Task: estimate the r²SCAN result for the neutral point defect V_Zn in Sc2HfZn6 (P6/mmm) (periodic cell with 27 atoms).
Answer: near-Fermi-level density of states (DOS, window half-width ≈ 0.4 eV) 0.643 states/eV per atom